compound & space group & system & functional & remark & result \\
\hline
ordered PdAl₀.₅Ga₀.₅ & P4/mmm, #123 & 2/2 superlattice & DFT (r2SCAN) & - & mean atomic volume 14.4 Å^3/atom \\
Ta₂V & P4/mmm, #123 & - & DFT (r2SCAN) & - & lattice parameter a 3.203 Å; c 9.657 Å; theoretical density 13.84 g/cm^3; ⟨dNN⟩ 2.757 Å; average nearest-neighbor distance around V (CN = 8) 2.741 Å \\
inverse Heusler Mn₂CoSi & - & - & DFT (PBEsol) & - & theoretical density 7.657 g/cm^3; ⟨dNN⟩ 2.402 Å; lattice parameter a 5.548 Å; average nearest-neighbor distance around Si (CN = 8) 2.402 Å \\
MoFe₃Co & Cm, #8 & - & DFT (PBEsol) & - & average nearest-neighbor distance around Fe (CN = 14) 2.642 Å \\
Cu₂C₂N₂SeS & Pm, #6 & 1/1 superlattice & DFT (PBEsol) & - & elastic Debye temperature θD 282.4 K \\
Pt2Cu3Ag3 & R-3m & 1 + 1 superlattice & DFT (r2SCAN) & - & E_f 0.01 eV/atom \\
Sc₃Hf & P2₁/m, #11 & - & DFT (PBEsol) & doubtful: the average over energy may be far from the value at the Fermi level itself, and can even change the other way & electronic density of states near the Fermi level (within about 0.4 eV) 1.469 states/eV per atom \\
Na₂NiCuAs₂ & P6̄m2, #187 & - & DFT (r2SCAN) & - & elastic constant C33 43.80 GPa; elastic constant C44 16.00 GPa; ν_VRH 0.297; polycrystalline longitudinal sound velocity 4.273 km/s; polycrystalline transverse sound velocity 2.295 km/s; elastic Debye temperature θD 281.5 K \\
Co₄ZrTiSi₄ & Pmmn, #59 & 2/2 superlattice & DFT (r2SCAN) & - & E_f -0.67 eV/atom \\
Zr6Si2BC & C2/m & 1 + 1 superlattice & DFT (r2SCAN) & - & computed band gap 0.00 eV \\
Hf₃Zr₃Ge₂N & P31m, #157 & 1/1 superlattice & PET-MAD-S 1.6 (machine-learned potential) & - & bulk elastic modulus 106 GPa \\
K₂TaNbO₆ & R3m, #160 & 1/1 superlattice & MS0 & doubtful & reciprocal of the direction-averaged inverse hole effective mass 1.747 m_0 \\